Simulation summary

According to PBEsol on HSE06 geometries, the (In_Ga–Mn_Ga) defect complex in wurtzite gallium nitride (charge +1, spin 3/2, about C1 symmetry, nucleus: Ga with 4 N at 1.93 to 1.97 Å, 3.21 Å from the atom with the most spin) has a ⁶⁹Ga quadrupolar coupling constant C_Q of 11.5 MHz and a ∫(ρ↑ − ρ↓) dV over the atom's Voronoi cell of 0.015 electrons.